Computed values

compound, space group, theory, result
Ti2Ta3Mo4, P-3m1, r2SCAN meta-GGA, formation energy -0.12 eV per atom
Sc6La17CaO36, No. 1, HSE06 hybrid DFT, formation energy -3.50 eV per atom
CdSb2, No. 98, r²SCAN+rVV10, shear modulus G 16 GPa; elastic modulus (E) 42 GPa
W12HfSc7O48, No. 1, r2SCAN meta-GGA, largest atom-resolved magnetic moment 0.05 μ_B; saturation magnetization 0.01 T